Calculated properties

Compound, System, Method, Interlayer binding energy E_b of the two sheets [J m⁻²]
BiSbTe3, "atomically thin sheet, two layers, turned 180°, Te over Te", MACE-MPA-0+D3(BJ) (machine-learned potential), 0.268